Crystal; Space group; Case; Theory; Remark; Result
H-covered In0.5Ga0.5P(001)-2×2; -; reaction CH3(g) + H* → CH4(g) (abstraction by a radical) at a surface P atom, one H on each dimer, 1.28 nm² cell; rev-vdW-DF2//r2SCAN+rVV10; "not checked against measurements; one random arrangement of the alloy"; "pre-reaction adsorption energy, negative when bound -0.13 eV; ΔE_rxn from the separated reactants to the separated products -1.52 eV; product-complex energy relative to the separated reactants (products adsorbed, not yet desorbed) -1.66 eV; energy required to desorb the gaseous product 0.14 eV"
P42/nmc-phase HfO2 whose cation sites are 6.25% Y and whose O sites are 1.56% vacant, the vacancies compensating the dopant; -; polar-phase (111) in-plane lattice, ε_∥ = +1%, this phase in its lowest-energy epitaxial orientation, single quasirandom Hf30Y2O63 supercell; r2SCAN+rVV10; the tetragonal cell is distorted, and is tetragonal only on average; "crystal volume per cation-sublattice site 33.46 Å³; mean biaxial stress (tension positive) 1.1 GPa"
N on O's site in amorphous In-Ga oxide (In:Ga = 3:1); -; at an O site originally bonded to In at 2.13 Å, In at 2.21 Å, In at 2.31 Å, In at 2.64 Å; DFT (r2SCAN); "a learned potential made the glass; not checked against measurements, and a related check on crystals missed; a single hole may be bound too weakly; one site in one model"; "(0/+1) defect level below the bottom of the conduction band 0.65 eV; (−1/0) defect level below the bottom of the conduction band -0.05 eV; (0/+1) defect level above the top of the valence band 0.67 eV; (−1/0) defect level above the top of the valence band 1.37 eV"
gas-phase reaction SnMe(NMe2)3 + H2O → SnMe(NMe2)2(OH) + HNMe2; -; -; PBE0-D3(BJ); "not checked against measurements; the barrier from the reactants' complex may be much higher"; "enthalpy of activation at 298 K (one step, relative to separated reactants) -5.0 kJ/mol; activation entropy ΔS‡ at 298 K and 1 bar, elementary step, referenced to the isolated reactants -160 J/(mol K)"
oxidation of the Si–Si bond in the silicon cluster model SiH2(OH)-SiF3 by HO2⁻ in aqueous solution; -; multistep oxidation in 1 M etchant with 3 extra explicit solvent waters; ωB97M-V/SMD//B3LYP-D4; this method missed its lab check; "G(reactant complex) − G(separated reactants) at 25 °C -23.4 kJ/mol; relative Gibbs free energy of TS1 (Si-O bond forming and 3 H transfers, 25 °C, separated reactants set to zero) -3.8 kJ/mol; ΔG of the pre-cleavage intermediate measured from the separated reactants at 25 °C -63.7 kJ/mol; relative free energy ΔG of transition state 2 (3 H transfers accompanying Si–O formation and rupture of Si–Si and O–O) at 25 °C with the separated reactants taken as zero -26.2 kJ/mol; Gibbs free energy change from the separated reactants to the product complex at 25 °C -649.4 kJ/mol"
the reaction TiI2* → TiI* + I* on Si/Ti-terminated C54-TiSi2(131) (axes a < b < c); -; -; harmonic transition-state theory on RPBE//rev-vdW-DF2; -; "log10 k_f(200 °C) in s⁻¹ 4.4; log10 k_f(300 °C) in s⁻¹ 5.8; log10 k_f(400 °C) in s⁻¹ 6.8; log10 of the site-normalized backward rate constant in s⁻¹ at unit coverages, 300 °C 11.2"
H interstitial near the interfaces of a HfO2/SiO2/Si(110) gate stack; -; 2.7 Å into the amorphous SiO2 from interface 3, the second interface of SiO2 with HfO2, bonded to 1 O at charge +1, bonded to 1 Hf at charge -1, Fermi level at the VBM of Si, against H2 molecules; DFT (r2SCAN); "one site in one model; not checked against measurements"; defect formation energy E_f for q = 0 2.25 eV
a-InGaZnO (In:Ga:Zn = 2:1:2); -; "O atom (bonded to 3 In and 1 Zn; 3.20 Å from the defect) at interstitial H (charge +1; as a hydroxyl; nearest metals In at 2.6 Å, In at 2.7 Å, Zn at 2.7 Å, Zn at 2.8 Å and Zn at 3.0 Å)"; LAK on r2SCAN geometries; "such values missed their lab check; a learned potential made the glass"; oxygen-17 quadrupolar coupling C_Q 2.99 MHz
molybdenite (MoS2); P6_3/mmc; Sr_Mo; r2SCAN+rVV10; -; "Sr–S nearest-neighbour bond length for charge 0 2.62 Å; displacement of Sr from the lattice site in charge state 0 0.33 Å; Sr–S nearest-neighbour bond length for charge -1 2.67 Å; displacement of Sr from the lattice site in charge state -1 0.02 Å"
4L WS2 in the AbA/CaC/AbA/BcB stacking sequence; -; atomic planes listed from the bottom, A/B/C for anions and a/b/c for cations; r2SCAN+rVV10; not checked against measurements; "average electrostatic potential at the atoms of layer 2 relative to those of layer 1 (layers numbered from the bottom) 60.3 mV; areal density of electrons transferred upward from layer 1 to layer 2 -1.73 ×10¹² cm⁻²; average electrostatic potential at the atoms of layer 3 relative to those of layer 2 (layers numbered from the bottom) -54.5 mV; areal density of electrons transferred upward from layer 2 to layer 3 1.71 ×10¹² cm⁻²; average electrostatic potential at the atoms of layer 4 relative to those of layer 3 (layers numbered from the bottom) -60.5 mV; areal density of electrons transferred upward from layer 3 to layer 4 1.70 ×10¹² cm⁻²"
C2/m β-Ga2O3 with 8.33% Sn-for-Ga substitution (3.2×10²¹ dopants per cm³); -; uncharged dopants in a regular array, each next to 6 oxygen atoms, r2SCAN lattice as before doping, mirror-only site symmetry, SOC ignored; TASK on r2SCAN geometries; not checked against measurements; "doped-to-undoped band velocity ratio at the Fermi surface, corrected for supercell band folding 0.96; band-unfolding weight on the Fermi surface 84 %; Sn-projected weight of the band at E_F 17 %; Fermi-surface band character from the original atom on the dopant site, before substitution 4.1 %"
clean (0001) facet of Ru; -; "reaction [C2F3O2]* + Ru(tmm)(CO)3 → [C2F3O2]Ru(tmm)(CO)2* + CO (Ru(tmm)(CO)3 = tricarbonyl(trimethylenemethane)ruthenium) at a full inhibitor layer of CF3COOH (bound by CF3COOH → C2O2F3* + ½ H2; 6.3 per nm²), A = 1.57 nm², P = 10 Pa"; transition-state theory on rev-vdW-DF2//r2SCAN+rVV10; "not checked against measurements; a higher saddle may lie on the way; a spectator ligand has slipped on or left its metal; with estimated vibrations"; "log10(net TOF / s⁻¹) at 150 °C, without competing reactions -37.4; log10(net TOF / s⁻¹) at 250 °C, without competing reactions -30.5; log10(net TOF / s⁻¹) at 350 °C, without competing reactions -25.8"
gaseous PtO(OH)2; -; name: dihydroxooxoplatinum; ωB97M-V without VV10//ωB97X-D3(BJ); -; dipole moment μ 2.14 D
4H-SiC; P6_3mc; Sn_C, 4H, C(h) site, q = +2; r2SCAN + T-matrix; "not checked against measurements; the defect's scattering is probably a little low; a weak resonance can come from the cell's size; rough, as its electronic state depends on the k-points"; frequency of resonant phonon scattering 2.9 THz
In_3 on clean GaN(10-10); -; before reaction with the surface; DFT-PBEsol; the same calculation in r2SCAN+rVV10 missed its lab check; energy of the heaped or upright form less the flat-lying form 0.97 eV
polar Pca2₁ phase of HfO2 with 6.25 cat.% In and compensating vacancies on 1.56% of O sites; -; (001) film with ε_xx = ε_yy = 0% in the film plane, one quasirandom Hf30In2O63 supercell, monodomain, index 1 for the long axis, index 3 for the polarization direction relative to fluorite; DFT (LDA); not checked against measurements; d33,f along the film normal -3.13 pm/V